- bare Rh(111), surface Rh atom (bonded to 9 Rh, and to C of the adsorbate; 0.1 Å above the adsorbate-free surface's top heavy atom; one of 3 alike) beside intact adsorbed CO, coverage 1.01 per nm²: r2SCAN on r2SCAN+rVV10 geometries ground-state Bader charge of Rh 0.04 e, Rh Bader charge (core-hole state, incl. hole charge) -0.08 e